DFT results

r2SCAN, from the elastic constants gives WSi<sub>2</sub> (Fddd) a polycrystalline P-wave velocity V<sub>P</sub> of 7.05 km/s, a polycrystalline shear wave velocity v<sub>s</sub> of 4.41 km/s and a Debye characteristic temperature from elastic data of 609 K. Measurements on WSi2 (I4/mmm) find a Debye temperature of 715 K.
the study of doping limits (r2SCAN, against HSE06's band edges) predicts that ZnO (P4<sub>2</sub>/mnm) has a p-type doping limit above the VBM of 0.30 eV and an n-type dopability limit below the conduction-band minimum (CBM) of -1.79 eV.
r2SCAN predicts that TiHf<sub>2</sub>O<sub>6</sub> (C2/c) has a self-trapping energy E<sub>ST</sub> for electrons of 0.78 eV, a separation between the self-trapped electron level and the bottom of the conduction band of 1.70 eV and an electron self-trapping energy at a metal or metalloid site of 0.78 eV.
G₀W₀@r2SCAN, with the vacuum from r2SCAN gives SrBaNa<sub>4</sub>O<sub>4</sub>(0001) surface (P-3m1) a G0W0 ionization potential of the most stable surface of 4.16 eV and an electron affinity χ at the G_0W_0 level of -0.86 eV.